First-principles data

formula	space group	case	theory	remark	result
Mg3ZnO4	Pm-3m	neutral Mg vacancy, 32-atom cell	LDA	doubtful: the moment doesn't fit the electron count, so bands are partly filled on this k-mesh	total spin moment per cell 0.844 μB; largest on-site spin moment 0.064 μB
GeSi2C2Sn	No. 119	-	GGA-PBE	-	volume 15.8 Å³/atom
Pt3Pd2	No. 12	(1 0 0) face, 8.0 Å thin film	GGA-PBEsol	-	average nearest-neighbor distance 2.670 Å; vertical distance between the film's topmost and bottommost nuclei 6.926 Å; smallest interatomic separation 2.648 Å
HfZr2TiS6O2	No. 5	-	GGA-PBEsol	doubtful: the cell and its end members may not have kept one structure	energy of mixing ΔE_mix (reference states: HfZr2TiO8 and HfZr2TiS8, both in space group C222) 206.9 meV/atom
NaYbS2	No. 166	(11-20) face, 5.9 Å thin film	GGA-PBE	-	surface energy 0.93 J/m²
YCuCoP2	No. 119	(1 0 0) face, 5.8 Å thin film	GGA-PBE	-	work function φ 4.15 eV
MoGeSi	No. 43	-	GGA-PBEsol	-	volume 14.1 Å³/atom
sphalerite-type CdSe	-	v_Cd^{0}, simulation box of 32 atoms	PBE+D4	-	largest on-site spin moment 0.000 μB